DFT results

at 0 K, r²SCAN run on AgCdAlTe3 [I-42d] finished: largest clamped electro-optic coefficient = 5.41 pm/V, clamped n³r along the optimal direction = 112.4 pm/V, highest ratio of constant-strain n³r to relative permittivity along the field = 11.15 pm/V
HSE run on AgAuSe₂ [P2₁/c, #14] finished: computed energy band gap = 0.0 eV
r²SCAN, with independent particles run on Fe₃GaSi₂ [P6/mmm, #191] finished: k (film, λ = 365 nm) = 2.00, thin-film refractive index (n) at λ = 365 nm = 2.54
HSE run on Ba₃SnN [P2₁/c, #14] finished: formation energy = -0.6 eV atom⁻¹